Calculated properties

WC predicts that CMo3N3Nb [Amm2] has a mean density of states in a window of roughly ±0.2 eV centred on EF of 0.376 states/eV per atom.

r2SCAN meta-GGA predicts that Pb5Sn2Te7 [Immm] (ordered, space group Immm, 43% unlike pairs) has a mass per unit volume of 7.518 g cm⁻³, a mean NN distance of 3.229 angstrom, a lattice parameter a of 4.589 angstrom, a b lattice parameter of 6.490 angstrom and a lattice parameter c of 32.13 angstrom.